rhombohedral GeSbTe3 in R3m, no. 160, under uniaxial strain of -0.8% in the [1-100] direction by r2SCAN+rVV10 => density of states within about 0.2 eV of the Fermi energy 0.452 states/eV per atom, energy difference ΔE with respect to the unstrained lattice 0.334 meV atom⁻¹, applied uniaxial stress (σ > 0 for tension) -0.442 GPa
trigonal NiRu2 in P-3m1, no. 164, cell parameters taken from NiCu2 by HSE06 => density of states within about 0.2 eV of the Fermi energy 0.932 states/eV per atom, mean Fermi velocity ⟨v_F⟩ 5.338 10⁵ m/s